DFT results

V_Nb (q = 0) in Nb2C (space group P-3m1, #164) (27-atom simulation cell) was studied in DFT-PBE, where its mean outward NN displacement Δr around the defect equals 0.090 Å and its largest atomic shift in the host crystal equals 0.090 Å.